Calculated properties

Bi2Sb2S3TeSe2 in Cm; PBE+D3(BJ); average bond length from Te to its 2 closest atoms: 2.995 Å; average bond length from Se to its 2 closest atoms: 2.716 Å
In2Al3As4P in Imm2; DFT (PBEsol); hole effective mass mh* harmonically averaged over directions: 0.351 mₑ; In2Al3P5–In2Al3As5 mixing energy (Imm2 endmembers as reference): 0.133 meV/atom
RuNiGe2(001) in P2_1, 4.7 Å film; DFT (PBEsol); surface energy: 1.26 J m⁻²
W4S7Te in Cm; PET-MAD-S 1.6+D3(BJ) (machine-learned potential); formation energy from the elements: -0.89 eV/atom
In8As3PSb4 in P3m1; PET-OMAD-S (machine-learned potential); cell volume per atom: 31.0 Å3/atom
Pd2GeSi(100) in Pmn2_1, 5.2 Å film; DFT (PBEsol); density of electronic states g(E) within roughly 0.2 eV on either side of the Fermi level: 0.392 states/eV per atom
Ta2Nb2C3(11-20) in R3m, 7.8 Å film; r2SCAN meta-GGA; density of electronic states g(E) within roughly 0.2 eV on either side of the Fermi level: 0.567 states/eV per atom
δ-hafnium mononitride(001), 11.2 Å film; DFT (PBEsol); surface energy: 1.67 J m⁻²
SnNbVS6 in Cm; HSE03; largest on-site spin moment: 1.453 Bohr magnetons
YCoC2(010) in Amm2, 11.3 Å film; revPBE; density of electronic states g(E) within roughly 0.2 eV on either side of the Fermi level: 0.392 states/eV per atom
CdHgSe2 in Pmn2_1; PET-MAD-S 1.6 (machine-learned potential); formation energy from the elements: -0.51 eV/atom
Yb4S3O in Pm-3m; MACE-MPA-0 (machine-learned potential) (remark: doubtful: the cell and its end members may not have kept one structure); YbO–YbS mixing energy (Fm-3m endmembers as reference): 256.7 meV/atom
CaF2, (010) film, about 7 Å thick, with Cl for the outermost F; DFT (PBEsol); average nearest-neighbour interatomic distance: 2.295 Å; thickness t measured between outermost atomic centres: 7.485 Å; nearest-neighbour distance from a substitution site to the rest of the slab: 2.668 Å
InGaPAs in Pm, Sb substituting for As (Sb_As) (site 2 of 3), 1 in 6; DFT (PBE); a: 5.920 Å; cell parameter along the b axis: 4.151 Å; c-axis length: 12.46 Å; ⟨d⟩ from the doped site to its 4 NNs: 2.732 Å; change in average atomic volume: 2.072 %
Pt2CuAl2 in P3m1, Co substituting for Pt (Co_Pt) (next to 5 Al, 3 Cu and 3 Pt), 1 in 12; DFT-LDA; density of electronic states g(E) within roughly 0.4 eV on either side of the Fermi level: 0.458 states/eV per atom
ferroelectric orthorhombic zirconium dioxide(100), 5.3 Å film; DFT (PBEsol) (remark: doubtful: the cells may differ in a second way, such as a distortion that only some of them made, so their differences needn't come from the stated change); electron affinity: 3.60 eV; vs measured: ZrO2 (phase not stated): electron affinity 2.4 eV